* AlLaB2O6 (R-3): r2SCAN+D3(BJ)-ATM formation energy -3.17 eV per atom